{"formula": "amorphous InGaZnO4", "case": "O atom (bonded to 2 In, 1 Ga and 1 Zn; 3.85 Å from the defect) at interstitial H (charge -1; as H on metal; nearest metals In at 1.9 Å, Zn at 2.1 Å, Ga at 2.1 Å, Zn at 2.3 Å and In at 3.1 Å)", "xc": "r2SCAN meta-GGA", "remark": "such values missed their lab check; a learned potential made the glass; usually not the lowest form at this charge", "C_Q (e²qQ/h) of ¹⁷O [MHz]": -3.29, "asymmetry η_Q of the quadrupole coupling tensor": 0.46}